DFT results

Y2Rh2Si3 (Cmcm) by r²SCAN → plasma energy 2.94 eV, square root of the mean-square Fermi velocity 3.34 ×10⁵ m/s, resistivity–mean free path product (ρλ) 21.4 ×10⁻¹⁶ Ω m², minimum unscreened plasma frequency 2.20 eV, ħω_p (max) 3.63 eV, product of resistivity and electron mean free path along the most favourable axis 14.7 ×10⁻¹⁶ Ω m²
Be2(BO3)I (R-3c) by r2SCAN shifted to the HSE06 gap → refractive index n (λ → ∞) 1.78, ion-clamped dielectric constant 3.15, refractive index n (λ = 589 nm) 1.81, Δn (long-wavelength limit) 0.140, refractive-index anisotropy at 589 nm 0.154, Vd 36
Hf6O (R-3) by r²SCAN → volume per atom 19.4 Å3/atom
Rb3BaPu2O9 (Cm) by r2SCAN+U → VBM offset between the two spin channels 0.69 eV, opposite-spin conduction band edge above the CBM 0.09 eV